First-principles data

- CaTiF6 in C2/m, Sr substituting for Ca, 1 in 4: DFT-r2SCAN (remark: doubtful: the cells may differ in a second way, such as a distortion that only some of them made, so their differences needn't come from the stated change) substitutional energy 0.08 eV
- AsNOTh2 in P2/m: TASK harmonic mean of the directional hole effective masses 0.772 m_0
- (1 0 0) In2LaNi9 surface in P4/mbm, 4.1 Å slab: PBEsol+SOC (remark: doubtful: it includes the strain energy of another functional's geometry) specific surface energy 1.89 J m-2
- Co2Ni2InSnSb2 in Pmm2: HISS atomic volume 16.4 Å3/atom
- Ti2AlC MAX phase in P63/mmc, Sb substituting for Al, 1 in 8: r²SCAN+SOC substitutional energy -0.50 eV
- Ru2CuAl3 in Cmmm: DFT (LDA) (remark: doubtful: it includes the strain energy of another functional's geometry) ΔEf -0.59 eV atom⁻¹
- Ba3ZrRu2O9 in P63/mmc, neutral Ba vacancy (site 1 of 2), 30-atom cell: DFT-r2SCAN DOS within ~0.4 eV of EF 0.453 states/eV per atom
- Pd12CuIn3 in P4/mmm, Hg substituting for In (site 1 of 2), 1 in 6: vdW-DF-cx DOS within ~0.4 eV of EF 0.832 states/eV per atom
- Ag3S3SeV in R3m, Mg(Ag) center, 1 in every 12 substituted: DFT-HSE06 substitutional energy -2.38 eV
- (0 0 1) CdPb2S3 surface in Immm, 12.1 Å slab: HSEsol ionization energy 4.93 eV
- (1 1 0) FeRuScZr surface in F-43m, 4.5 Å slab: DFT-PBEsol specific surface energy 2.04 J m-2
- Mg2Cd2S3Se in P3m1, In substituting for Cd (next to 1 S and 3 Se), 1 in 8: DFT-HSE06 (remark: doubtful: it includes the strain energy of another functional's geometry) substitutional energy 1.39 eV